DFT results

B2 AuSc, isolated Mn solute atom / r²SCAN (remark: it replaces Au) / ΔH_sol at saturation: 0.14 eV / solute-induced volume change: 1.4 Å³ per solute atom / impurity magnetic moment: 4.2 Bohr magnetons
ZnPdPr (space group #189), isolated Si solute atom / r²SCAN (remark: it replaces Zn) / ΔH_sol at saturation: 0.47 eV / solute-induced volume change: -1.8 Å³ per solute atom
Au₂V₃ (space group #139), isolated Rh solute atom / r²SCAN (remark: it replaces Au) / ΔH_sol at saturation: 0.71 eV / solute-induced volume change: -4.6 Å³ per solute atom
VTiN₂ (space group #123), isolated Pd solute atom / r²SCAN (remark: it replaces V) / ΔH_sol at saturation: 3.41 eV / solute-induced volume change: 3.7 Å³ per solute atom / impurity magnetic moment: 0.2 Bohr magnetons
GaCoZr (space group #189), isolated Si solute atom / r²SCAN (remark: it replaces Ga) / ΔH_sol at saturation: 0.30 eV / solute-induced volume change: -2.5 Å³ per solute atom
SrRuO3 (space group I4/mcm), dilute Te solute / r²SCAN (remark: it replaces Ru) / ΔH_sol at saturation: 1.48 eV / solute-induced volume change: 5.7 Å³ per solute atom
Sn₂Ti₆O (space group #164), isolated Cu solute atom / r²SCAN (remark: it replaces Sn) / ΔH_sol at saturation: 0.64 eV / solute-induced volume change: -7.6 Å³ per solute atom
Mo₂C (space group #162), isolated Co solute atom / r²SCAN (remark: it replaces Mo) / ΔH_sol at saturation: 1.09 eV / solute-induced volume change: -3.3 Å³ per solute atom / impurity magnetic moment: 1.5 Bohr magnetons
Nb₇BaO₉ (space group #123), isolated Ir solute atom / r²SCAN (remark: it replaces O) / ΔH_sol at saturation: 4.77 eV / solute-induced volume change: 9.9 Å³ per solute atom
Ir₃Ca₅O₁₂ (space group #189), isolated Nb solute atom / r²SCAN (remark: it replaces Ir) / ΔH_sol at saturation: 0.64 eV / solute-induced volume change: 1.3 Å³ per solute atom
Cr₃Sr₂As₂O₂ (space group #139), isolated Ni solute atom / r²SCAN (remark: it replaces Cr) / ΔH_sol at saturation: 0.09 eV / solute-induced volume change: -3.5 Å³ per solute atom / impurity magnetic moment: 0.4 Bohr magnetons
InHf₂C MAX phase (space group #194), isolated Ba solute atom / r²SCAN (remark: it replaces In) / ΔH_sol at saturation: 2.32 eV / solute-induced volume change: 9.9 Å³ per solute atom
Pd7Se2 (space group P21/c), dilute Ga solute / r²SCAN (remark: it replaces Se) / ΔH_sol at saturation: 0.24 eV / solute-induced volume change: -3.2 Å³ per solute atom
β1-AlCu₃ (space group #225), isolated Ga solute atom / r²SCAN (remark: it replaces Al) / ΔH_sol at saturation: 0.03 eV / solute-induced volume change: 0.4 Å³ per solute atom
CoMnGe (space group #156), isolated Sn solute atom / r²SCAN (remark: it replaces Ge) / ΔH_sol at saturation: 0.79 eV / solute-induced volume change: 7.9 Å³ per solute atom
Mo₆SrS₈ (space group #148), isolated Mn solute atom / r²SCAN (remark: it replaces Sr) / ΔH_sol at saturation: 0.51 eV / solute-induced volume change: -2.9 Å³ per solute atom / impurity magnetic moment: -4.1 Bohr magnetons
TiSb₂ (space group #140), isolated Si solute atom / r²SCAN (remark: it replaces Sb) / ΔH_sol at saturation: 1.11 eV / solute-induced volume change: -8.4 Å³ per solute atom
Ti₄BN₂ (space group #63), isolated Ag solute atom / r²SCAN (remark: it replaces B) / ΔH_sol at saturation: 1.94 eV / solute-induced volume change: 13.1 Å³ per solute atom
Cr2B (space group I4/mcm), dilute Hf solute on Cr's site / r²SCAN / ΔH_sol at saturation: 2.63 eV / solute-induced volume change: 9.9 Å³ per solute atom
InCu₂Pd₅Ca₂ (space group #127), isolated Al solute atom / r²SCAN (remark: it replaces Cu) / ΔH_sol at saturation: 0.37 eV / solute-induced volume change: 3.3 Å³ per solute atom
In₄La₃Ge (space group #140), isolated P solute atom / r²SCAN (remark: it replaces Ge) / ΔH_sol at saturation: 0.26 eV / solute-induced volume change: -4.2 Å³ per solute atom
Bi₃Ni (space group #62), isolated Al solute atom / r2SCAN+rVV10 (remark: it replaces Bi) / ΔH_sol at saturation: 1.51 eV / solute-induced volume change: -3.0 Å³ per solute atom
Y3Cu4Ge4 (space group Immm), dilute Sb solute / r²SCAN (remark: it replaces Ge) / ΔH_sol at saturation: 0.29 eV / solute-induced volume change: 8.4 Å³ per solute atom
eta-Sn₄Au (space group #68), isolated Ir solute atom / r²SCAN (remark: it replaces Au) / ΔH_sol at saturation: -0.35 eV / solute-induced volume change: -10.6 Å³ per solute atom